Calculated properties

PbCa3Na2O6 [C2/m] was studied in r²SCAN, where its hole effective mass perpendicular to the bc plane equals 2.7 m_e, its hole effective mass along b equals 3.3 m_e and its m_h* (∥ c) equals 3.3 m_e.

ν-samarium borate was studied in r²SCAN, where its hole band mass in a direction inclined at 37° to [100] equals 1.6 m_e, its effective mass of holes at 43° to the c-axis equals 2.5 m_e and its hole mass 27° off the bc-plane normal equals 11 m_e.

Within r²SCAN, Nb2SrLiO6F [I-4m2] is found to have a basal-plane hole effective mass of 0.99 m_e.

FeNa6S4 [P63mc] was studied in r²SCAN, where its basal-plane hole effective mass equals 34 m_e and its m_h* (∥ c) equals 5.7 m_e.

Within r2SCAN+rVV10, C3H8N10O [P-1] is found to have a hole mass along an axis tilted 13° from [011] of 3.2 m_e, a hole mass along an axis tilted 25° from [11−1] of 5.0 m_e and a hole mass 13° off the bc-plane normal of 11 m_e.

Within r²SCAN, Sr3GeO5 [I4/mcm] is found to have a basal-plane hole effective mass of 1.3 m_e and a m_h* (∥ c) of 34 m_e.

Within r²SCAN, Ba4CoI2O12 [R-3m] is found to have a basal-plane hole effective mass of 7.1 m_e.

Within r2SCAN+rVV10, Zn2AgNaBr6 [C2/c] is found to have a hole band mass in a direction inclined at 19° to [100] of 1.8 m_e, a hole effective mass along b of 6.7 m_e and a valence-band hole effective mass at an angle of 19° to the reciprocal axis c* of 8.2 m_e.

CaBe2As2 [P-3m1] was studied in r²SCAN, where its basal-plane hole effective mass equals 0.25 m_e and its m_h* (∥ c) equals 0.56 m_e.

Pb2CaRb3F9 [P-3m1] was studied in r²SCAN, where its basal-plane hole effective mass equals 1.0 m_e and its m_h* (∥ c) equals 1.2 m_e.

BaNiP2O8 [C2/m] was studied in r2SCAN+U, where its hole effective mass along b equals 1.9 m_e and its hole band mass in a direction inclined at 4° to [100] equals 23 m_e.

ZnCdS2 [Cm] was studied in r²SCAN, where its hole effective mass along b equals 0.43 m_e, its valence-band hole effective mass at an angle of 25° to the reciprocal axis c* equals 0.93 m_e and its effective mass of holes in the [10−1] direction equals 1.8 m_e.

Cd2Mg2Te3Se [C2] was studied in r2SCAN+rVV10, where its valence-band hole effective mass at an angle of 20° to the reciprocal axis c* equals 0.44 m_e, its hole effective mass along b equals 0.84 m_e and its hole band mass in a direction inclined at 20° to [100] equals 2.0 m_e.

FeNb3P6O24 [R3] was studied in r2SCAN+U, where its basal-plane hole effective mass equals 15 m_e and its m_h* (∥ c) equals 5.5 m_e.

PbMnIrO6 [P-31c] was studied in r2SCAN+U, where its basal-plane hole effective mass equals 0.62 m_e and its m_h* (∥ c) equals 0.51 m_e.

Within r2SCAN+rVV10, Au2BaF12 [P-4m2] is found to have a basal-plane hole effective mass of 3.4 m_e and a m_h* (∥ c) of 5.3 m_e.

Fe2MgCuBa2F14 [C2/c] was studied in r2SCAN+U, where its hole effective mass along b equals 23 m_e.

TlUO2(HSeO3)(SeO3) [P21/c] was studied in r²SCAN, where its valence-band hole effective mass at an angle of 16° to the reciprocal axis c* equals 2.5 m_e, its hole band mass in a direction inclined at 16° to [100] equals 9.3 m_e and its hole effective mass along b equals 26 m_e.

Ra2H3Cl [P-3m1] was studied in r²SCAN, where its basal-plane hole effective mass equals 0.41 m_e.

Within r²SCAN, Ti6Ba2O11N2 [C2/m] is found to have a valence-band hole effective mass at an angle of 6° to the reciprocal axis c* of 1.3 m_e, a hole effective mass along b of 1.4 m_e and a hole band mass in a direction inclined at 6° to [100] of 6.8 m_e.

Sn2AgLaTe4 [P2/m] was studied in r2SCAN+rVV10, where its hole effective mass along b equals 0.24 m_e, its hole mass along an axis tilted 9° from [101] equals 0.26 m_e and its hole mass along an axis tilted 12° from [10−1] equals 0.83 m_e.

Within r²SCAN, Er2SiO4S [Cmce] is found to have a m_h* (∥ c) of 0.31 m_e, a hole effective mass along a of 1.8 m_e and a hole effective mass along b of 36 m_e.

C28H28Br2N2O12 [P-1] was studied in r2SCAN+rVV10, where its effective mass of holes at 19° to the c-axis equals 2.0 m_e, its hole band mass in a direction inclined at 26° to [100] equals 11 m_e and its effective hole mass at 14 degrees from the direction perpendicular to the a–c plane equals 38 m_e.

Within r²SCAN, copper(II) chromate (CuCrO4) [C2/c] is found to have a valence-band hole effective mass at an angle of 2° to the reciprocal axis c* of 1.7 m_e, a hole effective mass along b of 8.4 m_e and a hole band mass in a direction inclined at 2° to [100] of 14 m_e.